Calculated properties

r2SCAN meta-GGA run on BaPdSn₂ in Cmcm, orthorhombic finished: DOS at EF with SOC = 0.51 per eV per atom
r2SCAN meta-GGA run on Zn5Ga3 in Cmmm finished: interband imaginary permittivity ε″ at 3 eV = 7.7, interband imaginary permittivity ε″ at 5 eV = 1.3
r2SCAN+rVV10 shifted to the HSE06 gap run on CsCdAsCl6 in P312 finished: direct-transition absorption onset at α = 1 × 10⁴ cm⁻¹ = 4.56 eV, calculated absorption onset relative to the band gap = 0.07 eV, direct-transition absorption onset at α = 10 × 10⁴ cm⁻¹ = 4.58 eV, coefficient of direct absorption for 589 nm light = 0.00 per μm, photovoltaic efficiency limit of a 0.5 μm film from direct optical transitions = 0.0 %
r2SCAN with spin–orbit coupling run on AgAsS2 in R-3 finished: VB spin splitting = 0.00 meV, coefficient α of the SOC-induced valence-band spin splitting = 0.00 eV Å, conduction-band spin splitting Δc = 0.00 meV, spin-splitting parameter α of the conduction band = 0.00 eV Å
r2SCAN meta-GGA run on CaAl2S4 in Fddd finished: effective mass of electrons = 0.74 m_0
r2SCAN+rVV10 run on Bi₄La₃Sr in P2/c, monoclinic finished: nearest-neighbour La–Bi distance = 3.27 angstrom, nearest-neighbour Sr–Bi distance = 3.37 angstrom
r2SCAN meta-GGA run on MgRh2Sn in Fm-3m finished: lightness (L*) = 76, a* coordinate in CIELAB color space = -4, colour coordinate b* = 8, chroma C* = 9
r2SCAN+rVV10 shifted to the HSE06 gap run on C₂₄H₃₂N₈O₆S₂ in P1̄, triclinic finished: refractive index n (λ → ∞) = 1.72, ε∞ = 2.96, refractive index n (λ = 589 nm) = 1.76, birefringence Δn at long wavelengths = 0.208, 589 nm birefringence = 0.246, Abbe number = 23